DFT results

compound; symmetry; system; experiment; theory; remark; result
Cr2TaNb2N5; P1; -; -; GGA-PBEsol; -; "mean density of states in a window of roughly ±0.4 eV centred on E_F 0.467 states/eV per atom; degree of spin polarisation around E_F 3.48 %; maximum site-projected spin moment 2.058 μ_B"
uranium monoarsenide (UAs); P63/mmc; started as NiAs type; UAs (Fm-3m): bulk modulus = 90 GPa; GGA-PBEsol; -; bulk elastic modulus 86 GPa
CuPt3Ge6; R-3m; +2% uniaxial strain along [0001]; -; optB88-vdW; -; mean density of states in a window of roughly ±0.2 eV centred on E_F 0.349 states/eV per atom
Ni5Pt3Ge3Si5; Cm; at 3 GPa; -; HSE06; -; mean density of states in a window of roughly ±0.4 eV centred on E_F 0.225 states/eV per atom
ZrScB4; P6/mmm; -; -; r²SCAN; -; atomic volume 10.2 A^3/atom
In4B3P7; Imm2; -; -; HSE06; -; calculated minimum vertical band gap 1.140 eV
SnKP; P63mc; -; -; PET-MAD-S 1.6 (machine-learned potential); -; "single-crystal elastic constant C44 18.92 GPa; Poisson's ratio (Voigt–Reuss–Hill average) 0.235; polycrystalline longitudinal sound velocity 4.024 km s⁻¹; S-wave velocity of the polycrystalline material 2.369 km s⁻¹; θ_D from elastic constants 253.0 K"
Fe2Mn; Fmmm; +1.6% biaxial strain in the (001) plane, other dimensions held; -; r²SCAN; -; "mean density of states in a window of roughly ±0.2 eV centred on E_F 0.768 states/eV per atom; average v_F 3.619 10⁵ m/s; degree of spin polarisation around E_F 44.83 %; maximum site-projected spin moment 2.480 μ_B"
V3W4; R-3m; -; -; HSE06; -; calculated bandgap energy 0.00 eV
Cu2ZnSnS4; Ama2; +2.4% uniaxial strain along [100]; unstrained Cu2ZnSnS4 (kesterite, I-4): density = 4.6 g/cm³ (X-ray density from cell and atomic weights, approximate); r²SCAN; -; "length of lattice vector a 7.852 Å; b 7.711 Å; unit cell dimension c 10.63 Å; ρ_calc 4.535 g/cc; average distance from each atom to its closest neighbor 2.307 Å; minimum distance from S to its nearest neighbors 2.239 Å"
Re4Fe2PtCo3; P4mm; -; -; PET-OMat-S (machine-learned potential); -; lowest Γ-point phonon frequency excluding acoustic modes (imaginary reported as negative) 65.94 cm^-1
C3HClS3; P21/c; -; -; DD-r²SCANH; -; calculated minimum vertical band gap 4.071 eV
AuPd3Ti4; Pm; -; -; r²SCAN; -; mean Ti-site bond distance (CN = 7) 2.756 Å
B6N3As2Sb; Cm; -; -; r²SCAN; -; "ρ_calc 5.129 g/cc; average distance from each atom to its closest neighbor 1.715 Å; length of lattice vector a 10.08 Å; b 3.077 Å; unit cell dimension c 8.698 Å; conventional unit cell angle β 114.7 °"
barium fluorozirconate (BaZrF6); Fm-3m; -; -; HSE06; -; "calculated minimum vertical band gap 9.186 eV; median photon energy of the optical transitions 14.82 eV"
CmS2; P21/m; -0.8% uniaxial strain along [001]; -; PBEsol+D4; -; calculated bandgap energy 0.00 eV
CaPdIn4; Cmcm; -; -; r²SCAN; -; atomic volume 23.7 A^3/atom
Zn2Ba; Imma; -; -; GGA-PBEsol; -; "mean density of states in a window of roughly ±0.4 eV centred on E_F 0.673 states/eV per atom; G_VRH 10.52 GPa; Hill Young's modulus E_H 28.58 GPa; Poisson's ratio (Voigt–Reuss–Hill average) 0.359; polycrystalline longitudinal sound velocity 2.801 km s⁻¹; S-wave velocity of the polycrystalline material 1.314 km s⁻¹"
Hf2FeIn; P4/mmm; -; -; r²SCAN; doubtful: it relaxed to a cell whose proportions differ from the given one's by over 8%; atomic volume 18.8 A^3/atom
Hf5TiRh8In2; P2/m; -2.4% biaxial strain in the (100) plane; -; PET-OMAD-S (machine-learned potential); -; atomic volume 16.2 A^3/atom
BiAsTe3; P21/m; -; -; GGA-PBEsol; -; calculated minimum vertical band gap 0.671 eV
CoCsO2; Fd-3m; -; -; LDA; doubtful: it includes the strain energy of another functional's geometry; ΔH_f -1.35 eV atom⁻¹
GaAu2AsSe4; I-4; -; -; PET-OMat-S+D3(BJ) (machine-learned potential); -; atomic volume 25.8 A^3/atom
Hf2S2SeTe; Pm; Pm order with 40% unlike pairs; -; HSE06; doubtful: a label or description may not fit the structure that was computed; calculated bandgap energy 0.60 eV